DFT results

In2AlAs2Sb [#119], at 1.5 GPa / r2SCAN / cell volume per atom: 27.8 A^3/atom
SnSi6C [#6], -2.25% biaxial strain in the (100) plane / HISS / cell volume per atom: 17.6 A^3/atom
Sc2ZrIn [#123], +1% biaxial strain in the (001) plane / PBEsol / cell volume per atom: 22.4 A^3/atom
ScSn3C3N [Pm] / HSE06 / cell volume per atom: 15.6 A^3/atom